DFT results

When a niobium dopant on a carbon site in 3C-SiC (defect charge +3, off-center Nb resembling an interstitial next to a vacancy, scattering by free carriers excluded, 1e20 defects per cm³) is calculated with HSE06 (partly with r²SCAN force constants) + T-matrix and Boltzmann transport (remark: the same calculation in r2SCAN missed its lab check on dopants that give free carriers; the defect's scattering is probably a little low; may not be converged in the phonon mesh), the relative lowering of the 300 K lattice thermal conductivity is 71 % and the additional thermal resistivity at 300 K is 4.5 m K/kW.

When a germanium dopant on an arsenic site in zinc-blende AlAs (net charge -1 per defect, number density 1 x 10^20/cm^3, scattering by free charge carriers excluded) is calculated with HSE06 (partly with r²SCAN force constants) + T-matrix and Boltzmann transport (remark: the same calculation in r2SCAN missed its lab check on dopants that give free carriers; the defect's scattering is probably a little low; the change in the bonds probably reaches beyond the atoms calculated), the relative lowering of the 300 K lattice thermal conductivity is 17 % and the additional thermal resistivity at 300 K is 2.1 m K/kW.

We ran PBEsol (partly with r²SCAN force constants) + T-matrix and Boltzmann transport on a germanium dopant on an antimony site in B3 AlSb (net charge -1 per defect, number density 1 x 10^20/cm^3, scattering by free charge carriers excluded) (remark: the same calculation in r2SCAN missed its lab check on dopants that give free carriers; the defect's scattering is probably a little low) and found that its relative lowering of the 300 K lattice thermal conductivity is 20 % and its additional thermal resistivity at 300 K is 6.0 m K/kW.

We ran r²SCAN + T-matrix and Boltzmann transport on a tantalum dopant on an indium site in bixbyite In2O3 (indium site of C2 point symmetry, charge q = +2, scattering from mobile carriers omitted, [defect] = 1 × 10²⁶ m⁻³) (remark: this method missed its lab check on dopants that give free carriers; the defect's scattering is probably a little low) and found that its relative lowering of the 300 K lattice thermal conductivity is 10 % and its additional thermal resistivity at 300 K is 8.3 m K/kW.

We ran HSE06 (partly with r²SCAN force constants) + T-matrix and Boltzmann transport on an arsenic dopant on an oxygen site in corundum-type Ga2O3 (q = -1, defect density 1×10²⁰ cm⁻³, without phonon-carrier scattering, orientational average) (remark: the same calculation in r2SCAN missed its lab check on dopants that give free carriers; the defect's scattering is probably a little low) and found that its relative lowering of the 300 K lattice thermal conductivity is 30 % and its additional thermal resistivity at 300 K is 29 m K/kW.

We ran HSE06 (partly with r²SCAN force constants) + T-matrix and Boltzmann transport on a chromium dopant on a beryllium site in bromellite (BeO) (defect conc. 1E20/cm3, q = -1, 5 unpaired e⁻, directional avg., excl. free-carrier scattering) (remark: the same calculation in r2SCAN missed its lab check on dopants that give free carriers; the defect's scattering is probably a little low; leaves out scattering by the defect's spin or reorientation) and found that its relative lowering of the 300 K lattice thermal conductivity is 59 % and its additional thermal resistivity at 300 K is 3.7 m K/kW.

We ran HSE06 (partly with r²SCAN force constants) + T-matrix and Boltzmann transport on a carbon dopant on an indium site in cubic InP in No. 216 (net charge +1 per defect, number density 1 x 10^20/cm^3, scattering by free charge carriers excluded) (remark: the same calculation in r2SCAN missed its lab check on dopants that give free carriers; the defect's scattering is probably a little low) and found that its relative lowering of the 300 K lattice thermal conductivity is 62 % and its additional thermal resistivity at 300 K is 23 m K/kW.

When a zinc dopant on a gallium site in alpha-GaN (q = -1, defect density 1×10²⁰ cm⁻³, without phonon-carrier scattering, orientational average) is calculated with HSE06 (partly with r²SCAN force constants) + T-matrix and Boltzmann transport (remark: the same calculation in r2SCAN missed its lab check on dopants that give free carriers; the defect's scattering is probably a little low), the relative lowering of the 300 K lattice thermal conductivity is 20 % and the additional thermal resistivity at 300 K is 1.1 m K/kW.

When an antimony dopant on an aluminum site in wurtzite AlN in No. 186 (q = +2, defect density 1×10²⁰ cm⁻³, without phonon-carrier scattering, orientational average) is calculated with r²SCAN + T-matrix and Boltzmann transport (remark: this method missed its lab check on dopants that give free carriers; the defect's scattering is probably a little low), the relative lowering of the 300 K lattice thermal conductivity is 63 % and the additional thermal resistivity at 300 K is 5.0 m K/kW.

We ran PBEsol (partly with r²SCAN force constants) + T-matrix and Boltzmann transport on a phosphorus dopant on a gallium site in zinc-blende GaAs in No. 216 (uncharged defects, concentration 1×10^20 cm^-3) (remark: the same calculation in r2SCAN missed its lab check; from a small supercell, whose images affect the defect strongly; the force constants are rough) and found that its relative lowering of the 300 K lattice thermal conductivity is 58 % and its additional thermal resistivity at 300 K is 38 m K/kW.

When a substitutional cobalt atom in C in No. 227 (net charge +1 per defect, number density 1 x 10^20/cm^3, scattering by free charge carriers excluded) is calculated with PBEsol (partly with r²SCAN force constants) + T-matrix and Boltzmann transport (remark: the same calculation in r2SCAN missed its lab check on dopants that give free carriers; from a small supercell, whose images affect the defect strongly), the relative lowering of the 300 K lattice thermal conductivity is 73 % and the additional thermal resistivity at 300 K is 1.2 m K/kW.

When an arsenic dopant on a boron site in c-BN (net charge +2 per defect, number density 1 x 10^20/cm^3, scattering by free charge carriers excluded) is calculated with PBEsol (partly with r²SCAN force constants) + T-matrix and Boltzmann transport (remark: the same calculation in r2SCAN missed its lab check on dopants that give free carriers; the defect's scattering is probably a little low; from a small supercell, whose images affect the defect strongly), the relative lowering of the 300 K lattice thermal conductivity is 59 % and the additional thermal resistivity at 300 K is 1.7 m K/kW.

We ran PBEsol (partly with r²SCAN force constants) + T-matrix and Boltzmann transport on a beryllium dopant on a magnesium site in periclase (MgO) (1 x 10^20 uncharged defects per cm³, beryllium relaxed away from the ideal site) (remark: the same calculation in r2SCAN missed its lab check) and found that its relative lowering of the 300 K lattice thermal conductivity is 20 % and its additional thermal resistivity at 300 K is 4.6 m K/kW.

When a boron dopant on an indium site in GaInZnO4 in No. 160 (mean over crystal directions, ordered approximant, uncharged defects at 1 x 10^20/cm3, boron relaxed out of the substitutional site, much like a close vacancy–interstitial pair) is calculated with r²SCAN + T-matrix and Boltzmann transport (remark: this method missed its lab check; the real, disordered material conducts heat much less well; probably a little high, from the phonon mesh), the relative lowering of the 300 K lattice thermal conductivity is 30 % and the additional thermal resistivity at 300 K is 17 m K/kW.

We ran HSE06 (partly with r²SCAN force constants) + T-matrix and Boltzmann transport on a lithium dopant on an aluminum site in sapphire (Al2O3) (q = -2, defect density 1×10²⁰ cm⁻³, without phonon-carrier scattering, orientational average) (remark: the same calculation in r2SCAN missed its lab check on dopants that give free carriers; the defect's scattering is probably a little low) and found that its relative lowering of the 300 K lattice thermal conductivity is 10 % and its additional thermal resistivity at 300 K is 3.1 m K/kW.

When Ta on Si's site in diamond cubic Si in Fd-3m (charge -1, 2 unpaired electrons, no free-carrier scattering, 1e20 defects/cm³) is calculated with PBEsol (partly with r²SCAN force constants) + T-matrix and Boltzmann transport (remark: the same calculation in r2SCAN missed its lab check on dopants that give free carriers; leaves out scattering by the defect's spin or reorientation; from a small supercell, whose images affect the defect strongly), the relative lowering of the 300 K lattice thermal conductivity is 66 % and the additional thermal resistivity at 300 K is 15 m K/kW.